{"formula": "CeNiBiH2", "sg": "P63/mmc", "xc": "DFT-r2SCAN", "electronic density of states N(EF) with SO coupling [per eV per atom]": 0.13}
{"formula": "FeAuF6", "sg": "R-3", "xc": "r2SCAN+U", "iron site moment [μB]": 4.00, "gold site moment [μB]": -0.99, "fluorine site moment [μB]": -0.04}
{"formula": "PdAgAu4", "sg": "C2/m", "xc": "DFT-r2SCAN", "average volume per atom [A^3/atom]": 17.1}
{"formula": "Ba6Co7F26", "sg": "Cm", "xc": "r2SCAN+U", "average volume per atom [A^3/atom]": 14.2}
{"formula": "BiRhSe", "sg": "P213", "xc": "DFT-r2SCAN", "band gap pressure coefficient [meV/GPa]": 12.3, "computed V(dE_g/dV) [eV]": -1.38, "computed derivative of the smallest direct gap with respect to ln V [eV]": -0.76, "bulk modulus under hydrostatic loading [GPa]": 112}
{"formula": "BaCaZn2In2", "sg": "P-3m1", "xc": "DFT-r2SCAN", "interband contribution to ε2 at 0.5 eV": 6.9, "interband contribution to ε2 at 0.75 eV": 18, "interband contribution to ε2 at 1 eV": 32, "interband contribution to ε2 at 1.25 eV": 27, "interband contribution to ε2 at 1.5 eV": 24, "interband contribution to ε2 at 2 eV": 20}
{"formula": "ScVSbO6", "sg": "C2/c", "xc": "r2SCAN+U", "principal EFG component Vzz at the Sc site [×10²¹ V/m²]": 2.10, "Sc-site field-gradient asymmetry parameter": 0.89, "magnitude of CQ(Sc) [MHz]": 11.2, "highest pure quadrupole resonance frequency of scandium [MHz]": 2.20, "principal EFG component Vzz at the V site [×10²¹ V/m²]": 7.37, "V-site field-gradient asymmetry parameter": 0.13}
{"formula": "Na2Mn2PaSe6", "sg": "C2/m", "xc": "r2SCAN+rVV10", "electronic density of states N(EF) with SO coupling [per eV per atom]": 0.18}
{"formula": "CsSi", "sg": "I41/acd", "xc": "DFT-r2SCAN", "Cs 5p PDOS per atom integrated over occupied states": 5.9, "band center ε_5p − E_VBM of occupied Cs states [eV]": -9.69, "Si 3p PDOS per atom integrated over occupied states": 3.1, "band center ε_3p − E_VBM of occupied Si states [eV]": -1.51}
{"formula": "Co2Ga2Ge", "sg": "P-3m1", "xc": "DFT-HSE06", "computed band gap [eV]": 0.00}
{"formula": "FrK2Ag3Sb2", "sg": "R-3m", "xc": "r2SCAN+rVV10", "effective hole mass parallel to the ab plane [m0]": 0.86, "mh* along c [m0]": 0.43}
{"formula": "SrVSeO6", "sg": "P-31c", "xc": "r2SCAN shifted to the HSE06 gap", "ordinary-ray index of refraction at a wavelength of 589 nm": 2.16, "refractive index along the c axis at 589 nm": 1.90}